{"formula": "ordered W0.25Mo0.75S2", "sg": "P-6m2", "xc": "PBE+D3(BJ)", "formation energy [eV/atom]": -0.99}
{"formula": "La6Ag2SiGeS14", "sg": "P3", "xc": "PBEsol", "formation energy [eV/atom]": -1.62}
{"formula": "Y3Sc4N7", "sg": "C2/m", "xc": "PBEsol", "formation energy [eV/atom]": -1.94}
{"formula": "ordered Cd0.25Zn0.75O", "sg": "P3m1", "xc": "LDA", "remark": "doubtful: it includes the strain energy of another functional's geometry", "formation energy [eV/atom]": -1.44}
{"formula": "PdPt", "sg": "P4/nmm", "xc": "PET-OMAD-S (machine-learned potential)", "formation energy [eV/atom]": -0.01}
{"formula": "ordered Sn0.125Ge0.125Si0.75O2", "sg": "Fmmm", "xc": "PBE", "formation energy [eV/atom]": -2.23}
{"formula": "ordered YSc1.5Al1.5N4", "sg": "Pmm2", "xc": "PET-OMat-S (machine-learned potential)", "formation energy [eV/atom]": -1.45}
{"formula": "ordered Hf0.5Zr0.5N", "sg": "P-6m2", "xc": "PET-OMat-S (machine-learned potential)", "formation energy [eV/atom]": -1.77}
{"formula": "ordered Hf0.5Ti0.5Si", "sg": "Pmc2_1", "xc": "LDA", "remark": "doubtful: it includes the strain energy of another functional's geometry", "formation energy [eV/atom]": -0.85}
{"formula": "TiTaGe2Si2", "sg": "C2", "xc": "PET-OMAD-S (machine-learned potential)", "formation energy [eV/atom]": -0.51}
{"formula": "LaOI (lanthanum oxide iodide)", "sg": "P4/nmm", "xc": "r²SCAN+D3(BJ)", "formation energy [eV/atom]": -3.26}
{"formula": "HfWN2", "sg": "P-6m2", "xc": "PBE", "formation energy [eV/atom]": -0.89}